DFT results

Q: What does r2SCAN give for the (0 1 0) Th₅GeS₄ surface (space group No. 71)?
A: The work function is 2.54 eV.

Task: estimate the r2SCAN result for La₃Pd₄Ge₄ (space group No. 71).
Answer: magnetic moment 0.00 μB/atom